Calculated properties

## NaPS2 (space group C2/c, no. 15)
DFT-PBEsol results
P-site bond length averaged over the 2 nearest neighbours: 2.132 Å

## Ag3PS2Te2 (space group C2, no. 5)
DFT (r2SCAN) results
P-site bond length averaged over the 2 nearest neighbours: 2.062 Å